Computed values

Formula  Symmetry  Functional  Remark  Result  expt.
TaCu₃  Pmmn  PBEsol  -  ρ 11.96 g cm⁻³; average nearest-neighbor distance 2.532 Å; cell parameter a 4.265 Å; length of lattice vector b 5.584 Å; lattice constant c 4.332 Å; average of the 12 shortest interatomic distances from the Ta site 2.644 Å  -
Ti2AuAg  Pmm2  r2SCAN  -  ρ 9.779 g cm⁻³; average nearest-neighbor distance 2.849 Å; cell parameter a 2.960 Å; length of lattice vector b 4.626 Å; lattice constant c 4.968 Å; shortest interatomic distance involving Au 2.848 Å  -
CdSnHg₄Zn₂Te₈  Cm  r2SCAN  -  ρ 6.782 g cm⁻³; average nearest-neighbor distance 2.775 Å; cell parameter a 30.92 Å; length of lattice vector b 4.532 Å; lattice constant c 7.709 Å; conventional unit cell angle β 97.92 deg  -
Rh₃Ni₃Ag₂Al₈  P4/mmm  r2SCAN  -  ρ 7.092 g cm⁻³; average nearest-neighbor distance 2.573 Å; cell parameter a 4.170 Å; lattice constant c 12.34 Å; average of the 8 shortest interatomic distances from the Ag site 2.628 Å  -
Hf3PtSe7Te  P3m1  rev-vdW-DF2  -  ρ 7.875 g cm⁻³; average nearest-neighbor distance 2.658 Å; cell parameter a 3.771 Å; lattice constant c 24.15 Å; average of the 6 shortest interatomic distances from the Pt site 2.597 Å  -
Cs4Cu4Tl4BiSb3  R3m  PBEsol  -  ρ 6.972 g cm⁻³; average nearest-neighbor distance 2.988 Å; cell parameter a 8.964 Å; lattice constant c 22.36 Å; average first-shell bond length around the Cu site 2.779 Å  -
RuTe₅  Cmmm  PBEsol  -  ρ 7.496 g cm⁻³; average nearest-neighbor distance 2.789 Å; cell parameter a 4.012 Å; length of lattice vector b 14.06 Å; lattice constant c 5.804 Å; average of the 6 shortest interatomic distances from the Ru site 2.720 Å  -
CrPd₆Au₂  C2/m  PBEsol  -  ρ 13.42 g cm⁻³; average nearest-neighbor distance 2.721 Å; cell parameter a 8.712 Å; length of lattice vector b 3.930 Å; lattice constant c 8.244 Å; conventional unit cell angle β 108.0 deg  -
Ne  Im3̄m  HSE06+D3  doubtful: two programs disagree under rVV10  ρ 1.848 g cm⁻³; average nearest-neighbor distance 2.866 Å; cell parameter a 3.310 Å; average of the 8 shortest interatomic distances from the Ne site 2.866 Å  Ne (solid, Fm-3m): density = 1444 kg/m³ (solid)
LaOH  R3̄m  PBEsol  -  ρ 5.662 g cm⁻³; average nearest-neighbor distance 2.431 Å; cell parameter a 4.001 Å; lattice constant c 19.79 Å; average of the 8 shortest interatomic distances from the La site 2.465 Å  -
Cd₂GePbP₄  I4̄  r2SCAN  -  ρ 5.280 g cm⁻³; average nearest-neighbor distance 2.433 Å; cell parameter a 5.879 Å; lattice constant c 11.44 Å; average of the 4 shortest interatomic distances from the Cd site 2.578 Å  -
Y₄HfSi₃O₁₄  R3̄m  r2SCAN  -  ρ 5.888 g cm⁻³; average nearest-neighbor distance 1.911 Å; cell parameter a 6.930 Å; lattice constant c 17.13 Å; average of the 6 shortest interatomic distances from the Si site 1.827 Å  -
Sb₂Ir₂O₇  Fd3̄m  r2SCAN  -  ρ 9.333 g cm⁻³; average nearest-neighbor distance 2.062 Å; cell parameter a 10.17 Å; average of the 2 shortest interatomic distances from the Sb site 2.203 Å  -
InB₃P₄  Cm  r2SCAN  -  ρ 3.017 g cm⁻³; average nearest-neighbor distance 1.947 Å; cell parameter a 7.776 Å; length of lattice vector b 3.274 Å; lattice constant c 12.08 Å; conventional unit cell angle β 103.9 deg  -
Ta₆Bi₂P  P6̄2m  r2SCAN  -  ρ 15.07 g cm⁻³; average nearest-neighbor distance 2.659 Å; cell parameter a 7.543 Å; lattice constant c 3.431 Å; average first-shell bond length around the Ta site 2.848 Å  -
Hg₆S₂SeTe₃  Pmmm  r2SCAN  -  ρ 9.484 g cm⁻³; average nearest-neighbor distance 2.900 Å; cell parameter a 4.131 Å; length of lattice vector b 5.880 Å; lattice constant c 12.47 Å; average of the 6 shortest interatomic distances from the Hg site 2.934 Å  -
Pb₂ZnSnS₄  Pmm2  r2SCAN  -  ρ 6.228 g cm⁻³; average nearest-neighbor distance 2.688 Å; cell parameter a 3.962 Å; length of lattice vector b 5.803 Å; lattice constant c 8.427 Å; average of the 6 shortest interatomic distances from the Zn site 2.762 Å  -
Zr₂Ni₃Si₄  P3̄m1  r2SCAN  -  ρ 5.640 g cm⁻³; average nearest-neighbor distance 2.333 Å; cell parameter a 3.834 Å; lattice constant c 10.89 Å; average of the 3 shortest interatomic distances from the Zr site 2.528 Å  -
ZrIr₂Si₃  I4/mmm  r2SCAN  -  ρ 9.639 g cm⁻³; average nearest-neighbor distance 2.452 Å; cell parameter a 3.997 Å; lattice constant c 24.16 Å; average first-shell bond length around the Ir site 2.366 Å  -
VNb₅Sn₂  P4̄m2  r2SCAN  -  ρ 8.631 g cm⁻³  -
Pd5CuSn4  P4/mmm  r2SCAN  -  ρ 10.23 g cm⁻³; average nearest-neighbor distance 2.808 Å; cell parameter a 3.332 Å; lattice constant c 15.65 Å; average first-shell bond length around the Sn site 2.961 Å  -
Ag2AuIn4  C2/m  PBEsol  -  ρ 9.213 g cm⁻³; average nearest-neighbor distance 2.786 Å; cell parameter a 8.059 Å; length of lattice vector b 4.063 Å; lattice constant c 9.917 Å; conventional unit cell angle β 104.5 deg  -
CaGe₂  P4₂/mnm  r2SCAN  -  ρ 3.136 g cm⁻³; average nearest-neighbor distance 2.442 Å; cell parameter a 5.665 Å; lattice constant c 6.117 Å; average first-shell bond length around the Ge site 2.213 Å  -
Cu₂Cr₃SbS₈  R3̄m  r2SCAN  -  ρ 4.358 g cm⁻³; average nearest-neighbor distance 2.330 Å; cell parameter a 7.042 Å; lattice constant c 17.60 Å; average of the 6 shortest interatomic distances from the Sb site 2.533 Å  -
SnH₄  I4̄3m  HSE06+D3  -  ρ 2.307 g cm⁻³; average nearest-neighbor distance 1.704 Å; average of the 4 shortest interatomic distances from the Sn site 1.704 Å  -
C12H10I2CdN2O4  P-1  HSE06+D3  -  ρ 2.537 g cm⁻³; average nearest-neighbor distance 1.290 Å; cell parameter a 4.087 Å; length of lattice vector b 7.535 Å; lattice constant c 13.34 Å; average of the 6 shortest interatomic distances from the I site 3.120 Å  -
Zr3IrCo2  P-3m1  PBEsol  not the ground state  ρ 9.917 g cm⁻³; average nearest-neighbor distance 2.718 Å; cell parameter a 4.520 Å; lattice constant c 11.05 Å; average first-shell bond length around the Zr site 2.904 Å  -
SbIn₃Te₆  P2₁/m  r2SCAN  -  ρ 5.703 g cm⁻³; average nearest-neighbor distance 2.819 Å; cell parameter a 12.04 Å; length of lattice vector b 4.360 Å; lattice constant c 14.61 Å; conventional unit cell angle β 110.8 deg  -
NiZrO₃  R3̄  r2SCAN  -  ρ 5.790 g cm⁻³; average nearest-neighbor distance 2.039 Å; cell parameter a 5.319 Å; lattice constant c 13.90 Å; average of the 6 shortest interatomic distances from the Zr site 2.118 Å  -
Ge₆NbTe₈  R3̄  r2SCAN+rVV10  -  ρ 5.490 g cm⁻³; average nearest-neighbor distance 2.708 Å; cell parameter a 9.699 Å; lattice constant c 17.26 Å; average of the 6 shortest interatomic distances from the Nb site 2.845 Å  -
MoPtPdCu  F4̄3m  PBEsol  -  ρ 13.37 g cm⁻³; average nearest-neighbor distance 2.650 Å; cell parameter a 6.119 Å; average of the 8 shortest interatomic distances from the Mo site 2.650 Å  -
Nb2O5  Pmma  r2SCAN  -  ρ 5.051 g cm⁻³; average nearest-neighbor distance 1.929 Å; cell parameter a 7.365 Å; length of lattice vector b 3.838 Å; lattice constant c 6.182 Å; average first-shell bond length around the Nb site 1.967 Å  Nb2O5 (phase not stated): density = 4.55 g/cm³